First-principles data

Formula & Symmetry & Case & Method & r_min(Pt–Te), charge state q = 0 [Å] \\
\hline
2H-MoTe2 & P63/mmc & interstitial Pt & r²SCAN+rVV10 & 2.50 \\